DFT results

When a Si dangling bond (backed by two N and one O) with added F near the interface of Si4O5N2 on Si(001) (distance from interface 1 into the amorphous Si₄O₅N₂: 4.1 Å) is calculated with HSE06 (remark: one site in one model; shallow levels aren't counted; a lower structure may be missing), the charge state of lowest formation energy over the whole Si band gap is 0.00 e.